DFT results

α-cristobalite SiO2 cut along the (101) plane and hydroxylated to 4.9 Q³ Si–OH groups per nm², etch step (*CH2)(*O)2SiF + HF(g) + H2O(g) → (*CH2)(*O)SiF2 + *OH + H2O(g) (HF breaking the Si-O back bond, with H2O as the proton's relay; CH2 in place of one of the site's O neighbours), cell area 1.63 nm²; HSE06-D3(BJ)//r2SCAN+rVV10 with a CCSD(T) cluster correction (remark: not checked against measurements); combined adsorption energy E_ads of both molecules in the pre-reaction complex (negative if favourable) -1.18 eV; net energy change from isolated reactants to isolated products 0.28 eV; relative energy of the adsorbed product state (separated reactants = 0) -0.18 eV
a-Si3N4 with 4.3 NH2/nm² and 4.3 NH/nm², etch step (*N)2SiF2 + HF(g) + NH3(g) → (*N)SiF3 + *NH + NH3(g) (HF breaking the Si-N back bond, with NH3 as the proton's relay; once the site has reacted with 1 HF), Si center, neighbors before reaction F (1.59 Å), F (1.61 Å), N (1.73 Å) and N (1.75 Å), scission of the 1.75 Å bond, 1.16 nm² cell; r2SCAN+rVV10 (remark: not checked against measurements; one patch of a glass that a learned potential made; one site of one small amorphous model; the surface is metastable, as it has a lower form); combined adsorption energy E_ads of both molecules in the pre-reaction complex (negative if favourable) -1.27 eV